Simulation summary

compound	functional	remark	forward barrier E_a,fwd, referenced to the adsorbed reactant [eV]
Mo(OH)(a) → MoO(a) + H(a) on the Mo(321) facet	rev-vdW-DF2	this method missed its lab check	0.88
decomposition of surface-bound Ru(cyclo-CCHCHCHCH) to adsorbed Ru and adsorbed cyclo-CCHCHCHCH on ruthenium (10-15)	RPBE//rev-vdW-DF2	-	0.76